Calculated properties

* CoCrS2Br2 (Pmm2), sheet, 2 layers: DFT-LDA highest spin moment of any atom 2.745 μ_B
* VTiO$_{4}$, two-dimensional crystal: RPBE highest spin moment of any atom 0.971 μ_B
* manganese monosulfide(110) surface (Fm$\bar{3}$m), 8.5 Å film: DFT-LDA highest spin moment of any atom 3.458 μ_B
* La2FeO2S2 (C2/m), (010) surface, 7.8 Å film: GGA-PBEsol highest spin moment of any atom 3.349 μ_B
* NaAuF4 (I4/mcm), neutral Au vacancy, 24-atom cell: DFT-LDA highest spin moment of any atom 0.338 μ_B
* FeMnIn$_{2}$O$_{6}$ (P$\bar{6}$m2): HSE (remark: not the ground state) highest spin moment of any atom 3.969 μ_B
* Rh$_{4}$MnMgO$_{8}$ (F$\bar{4}$3m): RPBE highest spin moment of any atom 3.824 μ_B
* Al$_{2}$Ti, (010) slab, about 12 Å thick, with Co for the outermost Al: GGA-PBE (remark: doubtful) highest spin moment of any atom 0.350 μ_B
* MnPtS4 (P2/m), sheet, 2 layers: DFT-LDA highest spin moment of any atom 2.775 μ_B
* ordered Mg$_{0.5}$Zn$_{0.5}$O (Pm), nitrogen-on-oxygen substitution (site 6 of 8), 6.25% N: GGA-PBE (remark: doubtful) highest spin moment of any atom 0.464 μ_B
* tungstic oxide (P4/nmm), neutral interstitial oxygen, 32-atom cell: GGA-PBEsol (remark: doubtful) highest spin moment of any atom 1.762 μ_B
* CoFeLi$_{2}$O$_{4}$ (R$\bar{3}$m): r²SCAN highest spin moment of any atom 3.850 μ_B
* tungsten telluride, neutral tungsten monovacancy in a sheet, 36-atom cell: GGA-PBEsol highest spin moment of any atom 0.093 μ_B
* GeSi2N4 (R3m), C substituting for N (site 4 of 4), 1 in 16: GGA-PBEsol (remark: doubtful) highest spin moment of any atom 0.134 μ_B
* SnFe$_{3}$(0001) surface (P6$_{3}$/mmc), 6.4 Å film: r²SCAN highest spin moment of any atom 2.755 μ_B
* NaBeSb (P63/mmc), neutral Sb vacancy, under -1.6% of biaxial strain in the (0001) plane, 24-atom cell: r²SCAN+D4 highest spin moment of any atom 0.072 μ_B
* Zn$_{3}$Cd$_{2}$MgO$_{6}$, (10$\bar{1}$0) slab, about 10 Å thick ({11-20} on the underlying hexagonal axes), with Cu for the outermost Cd: r²SCAN highest spin moment of any atom 0.597 μ_B
* NiClI (R3m), two-dimensional crystal, 1 layer: PBE+D3(BJ) highest spin moment of any atom 1.329 μ_B
* VTi$_{3}$O$_{8}$ (Cm): DFT-LDA highest spin moment of any atom 0.620 μ_B
* SbFeO3 (R3m): DFT-LDA highest spin moment of any atom 3.836 μ_B
* Ti$_{2}$NiMnO$_{6}$ (R3): MS2 (remark: not the ground state) highest spin moment of any atom 4.350 μ_B
* LiCo3O6 (C2/m): GGA-PBEsol highest spin moment of any atom 0.545 μ_B
* Ti3O5 (Cmcm), (001) surface, 5.0 Å film: GGA-PBE highest spin moment of any atom 0.000 μ_B
* VSn2S6 (C2/m), sheet, 2 layers: PBE+D3(BJ) highest spin moment of any atom 1.020 μ_B